Computed values

1. reactant complex of the gas-phase abstraction Cu(iPr-amd) + OH → Cu(CH3CH(CH3)NC(CH2)NCH(CH3)CH3) + H2O, doublet; iPr-amd: N,N'-diisopropylacetamidinate: PBE0-D3(BJ)//ωB97X-D3(BJ) (remark: not checked against measurements) enthalpy relative to the separated reactants at 298 K -292.0 kJ/mol
2. initial complex of MoI₄ with Al(CH₃)₃ on the gas-phase ligand-exchange pathway to Mo(CH₃)I₃ + Al(CH₃)₂I, triplet: r2SCAN-D4//ωB97X-D3(BJ) (remark: not checked against measurements) enthalpy relative to the separated reactants at 298 K -18.3 kJ/mol